First-principles data

Task: estimate the TPSS result for epsilon-Ag3Sn.
Answer: density of states within about 0.4 eV of the Fermi level 0.263 states/eV per atom

Task: estimate the HSE result for the (001) facet of ordered RuGe0.5Si0.5 in #4 (9.7 Å thin film).
Answer: ionization potential 4.92 eV

Task: estimate the PW91 result for the (10-10) surface of 4H-SiC in P63mc (5.4 Å film, hydrogen-capped).
Answer: ionization potential 5.16 eV

Q: What does r²SCAN give for a neutral Sn-site vacancy (site 6 of 6) in Sn6Ge3Si5 in #1 (28-atom supercell, referenced to the pure elements)?
A: The defect formation energy is 1.29 eV.

Task: estimate the LAK result for Ta2Nb2AsP3 in #8 (remark: doubtful: it includes the strain energy of another functional's geometry).
Answer: energy of mixing from Nb4AsP3 and Ta4AsP3 in the Cm structure -1.221 meV/atom

Task: estimate the GGA-PBEsol result for a (110) surface slab of potassium chloride (KCl) (slab thickness of about 8 Å).
Answer: electron affinity 1.41 eV

Q: What does r2SCAN+D3(BJ) give for a neutral Sr-site vacancy (6-fold site) in α-Sr3P2O8 in #166 (simulation box of 52 atoms)?
A: The net spin moment of the cell is 2 μB and the largest spin moment on one atom is 0.124 μB.

Q: What does LDA give for the (110) facet of ordered NiGe0.5Si0.5 in #25 (9.0 Å thin film)?
A: The calculated band gap is 0.00 eV.

Q: What does GGA-PBE give for a (10-10) surface slab of RhBi (slab thickness of about 7 Å) (remark: doubtful)?
A: The density of states within about 0.2 eV of the Fermi level is 0.573 states/eV per atom.

Task: estimate the GGA-PBEsol result for the (010) facet of TiGeSi in #43 (10.8 Å thin film).
Answer: surface energy 1.94 J/m²

Q: What does GGA-PBEsol give for a free-standing 2D crystal of HfSn2SSe5?
A: The calculated band gap is 0.30 eV.

Q: What does MACE-MPA-0 (machine-learned potential) give for a neutral O-site vacancy in cubic double perovskite barium magnesium rhenium oxide (30-atom supercell, referenced to the pure elements)?
A: The defect formation energy is 4.97 eV.